Calculated properties

* Q³ α-cristobalite SiO2(101) surface (4.9 SiOH nm⁻²), band of the C-H stretch of CH bonded to two C and Ru (5 modes per cell) at the reacting site before the step O-Ru(C5H5)* + HCOOH → O-Ru(O2CH)* + CpH (earlier: RuCp2 binds at O-H and loses Cp as CpH), simulation cell of 1.6 nm²: r2SCAN+rVV10 (remark: such values missed their lab check in r2SCAN+rVV10) intensity-weighted band centre (harmonic) 3210 1/cm, 0→1 transition wavenumber (Morse oscillator estimate) 3084 1/cm, harmonic wavenumber after deuteration (H → D) 2379 1/cm
* monoclinic HfO2 [P21/c], nitrogen-nitrogen pair (N_O–N_O), at O sites with 3 Hf neighbors (average 2.08 Å) and 3 Hf neighbors (average 2.08 Å), spin moment 1 μB in the +3 charge state and 2 μB in the +2 charge state, with the +2 charge state in a metastable structure: HISS (remark: it has rearranged away from the named sites; such values missed their lab check) lattice relaxation energy in charge state +3, starting from the relaxed structure of charge state +2 1.64 eV, SHR in charge state +3, from the geometry of charge state +2 45, 1D effective phonon energy ħΩ, charge +3, +3/+2 CCD 33 meV, lattice relaxation energy in charge state +2, starting from the relaxed structure of charge state +3 1.55 eV, SHR in charge state +2, from the geometry of charge state +3 36, 1D effective phonon energy ħΩ, charge +2, +3/+2 CCD 39 meV